{"compound": "ScTl₃Sb₂S₆", "space_group": "C2/m", "system": "recoil-free γ-ray resonance absorption by antimony-121", "method": "r²SCAN+rVV10", "isomer shift at Sb nuclei (InSb standard) [mm/s]": -8.40, "signed quadrupole coupling constant (QCC) of Sb [mm/s]": 0.20, "Vzz(Sb) [×10²¹ V/m²]": -0.45, "ηQ(Sb)": 0.34}
{"compound": "RhNiBaSb₂", "space_group": "I-4m2", "system": "recoil-free γ-ray resonance absorption by antimony-121", "method": "r²SCAN", "isomer shift at Sb nuclei (InSb standard) [mm/s]": 0.85, "signed quadrupole coupling constant (QCC) of Sb [mm/s]": -7.00, "Vzz(Sb) [×10²¹ V/m²]": 16.0, "ηQ(Sb)": 0.14}
{"compound": "Zr5BSb3", "space_group": "P63/mcm", "system": "121Sb Mössbauer spectrum", "method": "r²SCAN", "isomer shift at Sb nuclei (InSb standard) [mm/s]": 1.81, "signed quadrupole coupling constant (QCC) of Sb [mm/s]": 5.75, "Vzz(Sb) [×10²¹ V/m²]": -13.1, "ηQ(Sb)": 0.74}
{"compound": "AlGa₃Sb₄", "space_group": "P-43m", "system": "recoil-free γ-ray resonance absorption by antimony-121", "method": "r²SCAN+rVV10", "isomer shift at Sb nuclei (InSb standard) [mm/s]": 0.92, "signed quadrupole coupling constant (QCC) of Sb [mm/s]": 2.82, "Vzz(Sb) [×10²¹ V/m²]": -6.44, "ηQ(Sb)": 0.00}
{"compound": "GaLa₄SbO", "space_group": "Cmcm", "system": "recoil-free γ-ray resonance absorption by antimony-121", "method": "r²SCAN+rVV10", "isomer shift at Sb nuclei (InSb standard) [mm/s]": 1.43, "signed quadrupole coupling constant (QCC) of Sb [mm/s]": -2.52, "Vzz(Sb) [×10²¹ V/m²]": 5.76, "ηQ(Sb)": 0.13}
{"compound": "Bi₂La₄Sb", "space_group": "I-42d", "system": "recoil-free γ-ray resonance absorption by antimony-121", "method": "r²SCAN+rVV10", "isomer shift at Sb nuclei (InSb standard) [mm/s]": 1.26, "signed quadrupole coupling constant (QCC) of Sb [mm/s]": -3.37, "Vzz(Sb) [×10²¹ V/m²]": 7.70, "ηQ(Sb)": 0.00}
{"compound": "MnTl₃Sb₂Se₆", "space_group": "C2/m", "system": "recoil-free γ-ray resonance absorption by antimony-121", "method": "r²SCAN+rVV10", "isomer shift at Sb nuclei (InSb standard) [mm/s]": -7.07, "signed quadrupole coupling constant (QCC) of Sb [mm/s]": -0.08, "Vzz(Sb) [×10²¹ V/m²]": 0.183, "ηQ(Sb)": 0.36}
{"compound": "Tl2U3SbO12", "space_group": "C2/m", "system": "121Sb Mössbauer spectrum", "method": "r²SCAN", "isomer shift at Sb nuclei (InSb standard) [mm/s]": 8.01, "signed quadrupole coupling constant (QCC) of Sb [mm/s]": -1.06, "Vzz(Sb) [×10²¹ V/m²]": 2.41, "ηQ(Sb)": 0.46}
{"compound": "Y₄GeSbTe₂", "space_group": "P2/m", "system": "recoil-free γ-ray resonance absorption by antimony-121", "method": "r²SCAN+rVV10", "isomer shift at Sb nuclei (InSb standard) [mm/s]": 1.64, "signed quadrupole coupling constant (QCC) of Sb [mm/s]": -0.67, "Vzz(Sb) [×10²¹ V/m²]": 1.53, "ηQ(Sb)": 0.27}
{"compound": "CuCoSb", "space_group": "P4/nmm", "system": "recoil-free γ-ray resonance absorption by antimony-121", "method": "r²SCAN", "isomer shift at Sb nuclei (InSb standard) [mm/s]": 0.65, "signed quadrupole coupling constant (QCC) of Sb [mm/s]": 5.34, "Vzz(Sb) [×10²¹ V/m²]": -12.2, "ηQ(Sb)": 0.00}
{"compound": "CuBi₂SbS₅", "space_group": "Cmc2₁", "system": "recoil-free γ-ray resonance absorption by antimony-121", "method": "r²SCAN", "isomer shift at Sb nuclei (InSb standard) [mm/s]": -6.49, "signed quadrupole coupling constant (QCC) of Sb [mm/s]": 4.95, "Vzz(Sb) [×10²¹ V/m²]": -11.3, "ηQ(Sb)": 0.05}
{"compound": "Bi₂Sr₆SbN", "space_group": "P2₁/c", "system": "recoil-free γ-ray resonance absorption by antimony-121", "method": "r²SCAN+rVV10", "isomer shift at Sb nuclei (InSb standard) [mm/s]": 1.28, "signed quadrupole coupling constant (QCC) of Sb [mm/s]": -2.72, "Vzz(Sb) [×10²¹ V/m²]": 6.20, "ηQ(Sb)": 0.85}
{"compound": "GaLa₄SbN", "space_group": "Cmcm", "system": "recoil-free γ-ray resonance absorption by antimony-121", "method": "r²SCAN+rVV10", "isomer shift at Sb nuclei (InSb standard) [mm/s]": 1.44, "signed quadrupole coupling constant (QCC) of Sb [mm/s]": 4.11, "Vzz(Sb) [×10²¹ V/m²]": -9.38, "ηQ(Sb)": 0.33}
{"compound": "NaSbP₂O₈", "space_group": "C2/m", "system": "recoil-free γ-ray resonance absorption by antimony-121", "method": "r²SCAN", "isomer shift at Sb nuclei (InSb standard) [mm/s]": 9.27, "signed quadrupole coupling constant (QCC) of Sb [mm/s]": -1.65, "Vzz(Sb) [×10²¹ V/m²]": 3.77, "ηQ(Sb)": 0.07}
{"compound": "Sb", "space_group": "Pm-3m", "system": "121Sb Mössbauer spectrum", "method": "r²SCAN+rVV10", "isomer shift at Sb nuclei (InSb standard) [mm/s]": -2.51, "signed quadrupole coupling constant (QCC) of Sb [mm/s]": 0.00}
{"compound": "Tl₆Hg₂Sb", "space_group": "P-62m", "system": "recoil-free γ-ray resonance absorption by antimony-121", "method": "r²SCAN", "isomer shift at Sb nuclei (InSb standard) [mm/s]": -1.43, "signed quadrupole coupling constant (QCC) of Sb [mm/s]": 2.06, "Vzz(Sb) [×10²¹ V/m²]": -4.71, "ηQ(Sb)": 0.00}
{"compound": "Pd7Ge2Sb", "space_group": "I4/mmm", "system": "121Sb Mössbauer spectrum", "method": "r²SCAN", "isomer shift at Sb nuclei (InSb standard) [mm/s]": 0.99, "signed quadrupole coupling constant (QCC) of Sb [mm/s]": -0.27, "Vzz(Sb) [×10²¹ V/m²]": 0.62, "ηQ(Sb)": 0.00}
{"compound": "Mg2Pt8Sb", "space_group": "P4/mmm", "system": "121Sb Mössbauer spectrum", "method": "r²SCAN", "isomer shift at Sb nuclei (InSb standard) [mm/s]": 2.20, "signed quadrupole coupling constant (QCC) of Sb [mm/s]": 0.58, "Vzz(Sb) [×10²¹ V/m²]": -1.33, "ηQ(Sb)": 0.00}
{"compound": "V2Pd8Sb", "space_group": "C2/m", "system": "121Sb Mössbauer spectrum", "method": "r²SCAN", "isomer shift at Sb nuclei (InSb standard) [mm/s]": 1.11, "signed quadrupole coupling constant (QCC) of Sb [mm/s]": 4.02, "Vzz(Sb) [×10²¹ V/m²]": -9.16, "ηQ(Sb)": 0.81}
{"compound": "CoBaSbO₅", "space_group": "C2/c", "system": "recoil-free γ-ray resonance absorption by antimony-121", "method": "r²SCAN", "isomer shift at Sb nuclei (InSb standard) [mm/s]": 7.93, "signed quadrupole coupling constant (QCC) of Sb [mm/s]": -3.08, "Vzz(Sb) [×10²¹ V/m²]": 7.01, "ηQ(Sb)": 0.47}
{"compound": "Y10Sn3Sb3", "space_group": "P-62m", "system": "121Sb Mössbauer spectrum", "method": "r²SCAN", "isomer shift at Sb nuclei (InSb standard) [mm/s]": 1.56, "signed quadrupole coupling constant (QCC) of Sb [mm/s]": -3.65, "Vzz(Sb) [×10²¹ V/m²]": 8.32, "ηQ(Sb)": 0.07}
{"compound": "Ni₃La₃Sb₄", "space_group": "I-43d", "system": "recoil-free γ-ray resonance absorption by antimony-121", "method": "r²SCAN", "isomer shift at Sb nuclei (InSb standard) [mm/s]": 0.81, "signed quadrupole coupling constant (QCC) of Sb [mm/s]": 2.83, "Vzz(Sb) [×10²¹ V/m²]": -6.45, "ηQ(Sb)": 0.00}
{"compound": "In₂LaSb", "space_group": "P4/mmm", "system": "recoil-free γ-ray resonance absorption by antimony-121", "method": "r²SCAN+rVV10", "isomer shift at Sb nuclei (InSb standard) [mm/s]": -0.92, "signed quadrupole coupling constant (QCC) of Sb [mm/s]": -9.99, "Vzz(Sb) [×10²¹ V/m²]": 22.8, "ηQ(Sb)": 0.00}
{"compound": "MgAg5Sb", "space_group": "P4/mmm", "system": "121Sb Mössbauer spectrum", "method": "r²SCAN", "isomer shift at Sb nuclei (InSb standard) [mm/s]": -1.20, "signed quadrupole coupling constant (QCC) of Sb [mm/s]": -3.37, "Vzz(Sb) [×10²¹ V/m²]": 7.69, "ηQ(Sb)": 0.00}
{"compound": "La6InSb2Te3", "space_group": "C2/m", "system": "121Sb Mössbauer spectrum", "method": "r²SCAN+rVV10", "isomer shift at Sb nuclei (InSb standard) [mm/s]": 1.17, "signed quadrupole coupling constant (QCC) of Sb [mm/s]": -0.86, "Vzz(Sb) [×10²¹ V/m²]": 1.96, "ηQ(Sb)": 0.06}
{"compound": "V₂NaSbO₈", "space_group": "C2/m", "system": "recoil-free γ-ray resonance absorption by antimony-121", "method": "r²SCAN", "isomer shift at Sb nuclei (InSb standard) [mm/s]": 8.76, "signed quadrupole coupling constant (QCC) of Sb [mm/s]": 0.78, "Vzz(Sb) [×10²¹ V/m²]": -1.78, "ηQ(Sb)": 0.91}
{"compound": "AgLaSbO", "space_group": "P4/nmm", "system": "recoil-free γ-ray resonance absorption by antimony-121", "method": "r²SCAN", "isomer shift at Sb nuclei (InSb standard) [mm/s]": 0.11, "signed quadrupole coupling constant (QCC) of Sb [mm/s]": 8.73, "Vzz(Sb) [×10²¹ V/m²]": -19.9, "ηQ(Sb)": 0.00}
{"compound": "Cr₅Sb₄", "space_group": "I4/m", "system": "recoil-free γ-ray resonance absorption by antimony-121", "method": "r²SCAN", "isomer shift at Sb nuclei (InSb standard) [mm/s]": -0.08, "signed quadrupole coupling constant (QCC) of Sb [mm/s]": -3.75, "Vzz(Sb) [×10²¹ V/m²]": 8.56, "ηQ(Sb)": 0.15}
{"compound": "Sn4SbTe2Se", "space_group": "P2/m", "system": "121Sb Mössbauer spectrum", "method": "r²SCAN+rVV10", "isomer shift at Sb nuclei (InSb standard) [mm/s]": -0.59, "signed quadrupole coupling constant (QCC) of Sb [mm/s]": -1.44, "Vzz(Sb) [×10²¹ V/m²]": 3.27, "ηQ(Sb)": 0.29}
{"compound": "SbAs2", "space_group": "C2/m", "system": "121Sb Mössbauer spectrum", "method": "r²SCAN+rVV10", "isomer shift at Sb nuclei (InSb standard) [mm/s]": -2.71, "signed quadrupole coupling constant (QCC) of Sb [mm/s]": -3.48, "Vzz(Sb) [×10²¹ V/m²]": 7.95, "ηQ(Sb)": 0.30}
{"compound": "Pt₅YSb", "space_group": "P4/mmm", "system": "recoil-free γ-ray resonance absorption by antimony-121", "method": "r²SCAN", "isomer shift at Sb nuclei (InSb standard) [mm/s]": 2.79, "signed quadrupole coupling constant (QCC) of Sb [mm/s]": -0.82, "Vzz(Sb) [×10²¹ V/m²]": 1.87, "ηQ(Sb)": 0.00}
{"compound": "Au2ZnSb", "space_group": "C2/m", "system": "121Sb Mössbauer spectrum", "method": "r²SCAN", "isomer shift at Sb nuclei (InSb standard) [mm/s]": -2.65, "signed quadrupole coupling constant (QCC) of Sb [mm/s]": 4.02, "Vzz(Sb) [×10²¹ V/m²]": -9.18, "ηQ(Sb)": 0.47}